Crystal	Symmetry	System	Method	Remark	Result	observed
tetragonal ordered Mg₀.₂Zn₀.₈O	I4/m	-	r²SCAN	-	E_f -1.82 eV/atom	-
orthorhombic RbAgNa₂SeS	Imm2	at the lattice parameters of RbKNa₂SeS	DD-r2SCANH	-	calculated band gap 2.11 eV	-
Zn2STe	C2	-	r²SCAN	-	static dielectric constant κ 10.0	-
rhombohedral Cd₂Mg₃S₂Te₃	R3m	ε_biax = +1% in the (0001) plane	r²SCAN	-	mean atomic volume 30.4 A^3/atom	-
tetragonal CuIn₂	P4/mmm	-	PET-OMat-S (machine-learned potential)	-	mean atomic volume 22.0 A^3/atom	-
tetragonal LaVO₄ (lanthanum vanadate)	P4/nbm	at 1.5 gigapascals	PBEsol	-	H − H(I41/amd) 55.55 meV atom⁻¹	-
cubic CH₄ (methane)	I4̄3m	at 2 gigapascals	DD-r2SCANH	-	calculated band gap 12.70 eV	-
trigonal Pb₂CdSe₂Te	P3̄m1	-	r²SCAN	without LO-TO splitting	top zone-centre optical mode 149 1/cm	-
cubic KVCl₆	F4̄3m	-	MACE-MPA-0 (machine-learned potential)	-	bulk modulus B_0 6 GPa	-
baddeleyite-type NbNO	-	-	PBEsol	-	polycrystalline shear modulus in the Voigt-Reuss-Hill approximation 124.4 GPa; isotropic Young's modulus in the Voigt–Reuss–Hill (VRH) scheme 323.0 GPa; Poisson's ratio (Voigt–Reuss–Hill average) 0.298; aggregate compressional wave velocity V_P 8.188 km s⁻¹; S-wave velocity of the polycrystalline material 4.390 km s⁻¹	-
tetragonal BeO (beryllium oxide)	I4/m	-	MACE-MPA-0 (machine-learned potential)	-	E_f -2.80 eV/atom	BeO (P63mc): formation enthalpy -143.1 kcal/mol (298 K)
triclinic CsAlC₂S₃O₃	P1	-	r²SCAN	-	highest Gamma-point phonon wavenumber of the calculated cell 1436 1/cm	-